Computed values

pristine W(100), one impact of a neutral 15 eV He atom, incident along the normal, on a line that passes 1.41 Å from W at the top and 1.74 Å from W at the top, slab at 0 K
functional: r2SCAN molecular dynamics
remark: one trajectory, not a mean
maximum penetration depth of He below the topmost surface atom (negative if above it): 0.55 Å
projectile–W distance of closest approach: 1.17 Å
maximum W recoil energy in the slab: 1.10 eV